chromium sesquioxide (Cr2O3) [Pbca] / r2SCAN+U / shear elastic modulus: 124 GPa / Young's modulus of elasticity: 317 GPa; vs expt.: Cr2O3 (R-3c): Young's modulus 276 GPa (probably elevated); Cr2O3 (α-alumina structure, R-3c): shear modulus 130 GPa (polycrystal, 300 K)
Sr3Se8 [P21/c] / r2SCAN+rVV10 / shear elastic modulus: 16 GPa / Young's modulus of elasticity: 42 GPa